HfZrO4 (hafnium zirconium oxide) in Pc, Sr at the Hf position neighboring N at the O position (Sr_{Hf}–N_{O}), polar orthorhombic phase, Hf and Zr in alternate (001) planes, charge +2, spin 1/2, on the O site with 2 Hf and 1 Zr at a mean 2.11 Å, about C1 symmetry, nucleus: Zr with 6 O at 1.99 to 2.48 Å and 1 N at 2.23 Å, 2.23 Å from the atom with the most spin by DD-PBE0 on HSE06 geometries => quadrupolar coupling constant of ⁹¹Zr 72.3 MHz, Voronoi spin population of the atom 0.018 electrons